Within DFT-HSE06, N on O's site in amorphous InGaZnO4 (cooled at 270 K/ps) (at an O site originally bonded to Ga at 1.83 Å, Ga at 1.99 Å, In at 2.21 Å, In at 2.45 Å, Fermi level at the conduction band minimum, against ½N2 and ½O2) (remark: a learned potential made the glass; not checked against measurements, and a related check on crystals missed; a single hole may be bound too weakly; one site in one model; may include the glass's own relaxation) is found to have an E_f (q = 0) of 4.82 eV.
Within harmonic transition-state theory on RPBE//rev-vdW-DF2, NH₂N* → NH₂* + N* on W(110) is found to have a log₁₀ of the forward rate constant k_f (s⁻¹) at 200 °C of 9.6, a log₁₀ of the forward rate constant k_f (s⁻¹) at 300 °C of 10.3, a log₁₀ of the forward rate constant k_f (s⁻¹) at 400 °C of 10.8 and a log10 k_b (s⁻¹ per site, unit coverages) at 300 °C of -7.6.
Within ωB97M-V/SMD//B3LYP-D4 with 12 explicit outer waters, the aqueous equilibrium [B(OH)3] + C6H8O7 ⇌ [B(C6H6O7)(OH)(H2O)] + H2O (ligand, in any protonation state: citrate) (remark: not checked against measurements, and ωB97M-V/SMD's mean absolute error on binding constants is 1.8 log units) is found to have a decadic logarithm of K_eq at 25 °C of 0.7 and a standard Gibbs free energy change for the reaction at 25 °C of -3.8 kJ mol⁻¹.
wurtzite ZnO containing 41.7 at.% magnesium relative to total cations (stress-free, one quasi-random Zn28Mg20O48 cell, single domain) was studied in DFT-HSE06 (remark: the same calculation in r2SCAN+rVV10 missed its lab check), where its piezoelectric strain coefficient d33 equals 13.3 pm/V, its piezoelectric strain coefficient d31 equals -5.9 pm/V, its piezoelectric strain coefficient d15 equals -8.7 pm/V and its d33,f (clamped film, along c) equals 7.13 pm/V.